Calculated properties

formula; system; theory; remark; result
bare (0001) face of ruthenium; "reaction Ru(EtCp)2 → C14H17Ru* + H* (by C-H scission; Ru(EtCp)2 = bis(ethylcyclopentadienyl)ruthenium) at a full inhibitor layer of 2,2,6,6-tetramethyl-3,5-heptanedione (enol) (bound by Hthd → C11H19O2* + ½ H2; 1.9 per nm²), 1.57 nm² cell"; optB88-vdW//r²SCAN+rVV10; not checked against measurements; adsorbed-product state energy with respect to the isolated reactants 0.99 eV
bare (110) face of molybdenum; "reaction Hhfac → C5HF6O2* + H* (by C-H scission; Hhfac = hexafluoroacetylacetone (enol)), 1.12 nm² cell"; r²SCAN+rVV10; not checked against measurements; E(adsorbed products) − E(separated reactants), with the surface annealed -3.90 eV